Simulation summary

Tl₅ICl₄ (C2/m)
functional: r2SCAN + SOC
valence-band spin-splitting energy: 0.00 meV
linear spin-splitting coefficient for holes: 0.00 eV Å
CB spin splitting: 0.00 meV
conduction-band spin-splitting coefficient α: 0.00 eV Å

C₈H₂₄Cl₄N₂Pd (P4₂/mnm)
functional: r2SCAN + SOC
valence-band spin-splitting energy: 0.00 meV
linear spin-splitting coefficient for holes: 0.00 eV Å
CB spin splitting: 0.00 meV
conduction-band spin-splitting coefficient α: 0.00 eV Å

LiAg2ScF6 (P21/c)
functional: r2SCAN + SOC
valence-band spin-splitting energy: 0.00 meV
linear spin-splitting coefficient for holes: 0.00 eV Å
CB spin splitting: 0.00 meV
conduction-band spin-splitting coefficient α: 0.00 eV Å

Na2CaHfS4 (P2/m)
functional: r2SCAN + SOC
valence-band spin-splitting energy: 0.00 meV
linear spin-splitting coefficient for holes: 0.00 eV Å
CB spin splitting: 0.00 meV
conduction-band spin-splitting coefficient α: 0.00 eV Å

CsKSb₂O₄ (C2)
functional: r2SCAN + SOC
valence-band spin-splitting energy: 0.00 meV
CB spin splitting: 15 meV

FrLi(NH₂)₂ (P6₂22)
functional: r2SCAN + SOC
valence-band spin-splitting energy: 2 meV
linear spin-splitting coefficient for holes: 0.10 eV Å
CB spin splitting: 0.00 meV

K₃LiPd₂O₆ (C2/m)
functional: r2SCAN + SOC
valence-band spin-splitting energy: 0.00 meV
linear spin-splitting coefficient for holes: 0.00 eV Å
CB spin splitting: 0.00 meV
conduction-band spin-splitting coefficient α: 0.00 eV Å

C₁₀H₈Br₂Fe (P2₁)
functional: r2SCAN + SOC
valence-band spin-splitting energy: 3 meV
CB spin splitting: 8 meV
conduction-band spin-splitting coefficient α: 0.07 eV Å

La₄Zr₃O₁₂ (P1̄)
functional: r2SCAN + SOC
valence-band spin-splitting energy: 0.00 meV
linear spin-splitting coefficient for holes: 0.00 eV Å
CB spin splitting: 0.00 meV
conduction-band spin-splitting coefficient α: 0.00 eV Å

RbBa₄Sb₃O (I4/mcm)
functional: r2SCAN + SOC
valence-band spin-splitting energy: 0.00 meV
linear spin-splitting coefficient for holes: 0.00 eV Å
CB spin splitting: 0.00 meV
conduction-band spin-splitting coefficient α: 0.00 eV Å

C₆H₄N₂O₄ (P2₁/c)
functional: r2SCAN + SOC
valence-band spin-splitting energy: 0.00 meV
linear spin-splitting coefficient for holes: 0.00 eV Å
CB spin splitting: 0.00 meV
conduction-band spin-splitting coefficient α: 0.00 eV Å

Ga(NH₃)F₃ (Aem2)
functional: r2SCAN + SOC
valence-band spin-splitting energy: 2 meV
CB spin splitting: 0.00 meV